First-principles data

When a LiF(100) (Fm-3m)/PbZrO3(011) (Pbam) junction is calculated with r²SCAN+rVV10, the work of separation is 0.419 J/m², the shortest distance across is 1.99 Å and the interface dipole is -1.48 eV.

We ran r²SCAN+rVV10 on a Co(100) (Fm-3m)/AlGaN2(010) (Pmc21) [wurtzite (10-10)] junction (remark: this method failed a lab check: work of separation) and found that its work of separation is 2.43 J/m².